Computed values

GGA-PBEsol run on tetragonal TiSnS4 in I-4, No. 82, on the lattice of HfSnS4 finished: computed direct band gap = 1.115 eV
DFT-LDA run on cubic Al3Au4Sn in Im-3m, No. 229 finished: D(E) averaged from about 0.2 eV below to about 0.2 eV above E_F = 0.400 states/eV per atom
DFT-LDA run on trigonal InGa5P6 in P31m, No. 157, on the lattice of InGa5As6 finished: computed direct band gap = 0.408 eV
SevenNet-0 (machine-learned potential) run on tetragonal LaBi2O4I in P4/mmm, No. 123 finished: formation enthalpy = -1.96 eV per atom
HSE06+BSE run on hexagonal Mg5ZnO6 in P-6m2, No. 187, at 4 GPa finished: ground-state direct-exciton binding energy = 0.623 eV, lowest dipole-allowed exciton energy = 4.114 eV, n(589 nm) with excitonic effects = 1.808
GGA-PBEsol run on monoclinic magnesium metaborate (MgB2O4) in C2/c, No. 15 finished: θ_D from elastic constants = 874.9 K
LDA (VWN) run on cubic Mg2NiCu in Fm-3m, No. 225 finished: D(E) averaged from about 0.2 eV below to about 0.2 eV above E_F = 0.418 states/eV per atom, average electron speed at the Fermi level = 7.936 10⁵ m/s
r²SCAN run on rhombohedral MgZnSe2 in R3m, No. 160, at 6 GPa finished: average lattice thermal conductivity at 300 K = 11.63 W/m-K, 300 K lattice thermal conductivity (LTC) transverse to the c axis = 12.12 W/m-K, κ_ph ∥ c at 300 K = 10.67 W/m-K, isotopically pure lattice thermal conductivity κ_pure at 300 K, averaged over x, y and z = 12.17 W/m-K